Calculated properties

C₁₆H₁₂Ag₂N₈ [P1̄, triclinic]; r2SCAN+rVV10 shifted to the HSE06 gap; photon energy at which the direct absorption coefficient reaches 1 μm⁻¹ 3.61 eV; calculated onset–gap separation (E_onset − E_gap) 0.04 eV; photon energy at which the direct absorption coefficient reaches 10 μm⁻¹ 4.55 eV; α at 589 nm (direct transitions only) 0.00 per μm; η_max of an ideal 0.5 μm thick solar cell (direct transitions only) 0.8 %
Cs3LaBi2O6 [P-3m1]; r2SCAN+rVV10 shifted to the HSE06 gap; photon energy at which the direct absorption coefficient reaches 1 μm⁻¹ 4.07 eV; calculated onset–gap separation (E_onset − E_gap) 0.05 eV; photon energy at which the direct absorption coefficient reaches 10 μm⁻¹ 4.15 eV; α at 589 nm (direct transitions only) 0.00 per μm; η_max of an ideal 0.5 μm thick solar cell (direct transitions only) 0.0 %